First-principles data

Compound	Symmetry	Case	Functional	Result
Cd2SSe	P3m1	+3% uniaxial strain along [0001], other dimensions held	PBE+D3(BJ)	E_strain 6.255 meV per atom; longitudinal stress in uniaxial tension (+) or compression (−) 2.530 GPa
orthorhombic sodium hydroxide	-	under +1.8% shear between [100] and [010]	GGA-PBE	E_strain 0.083 meV per atom; shear stress component 0.123 GPa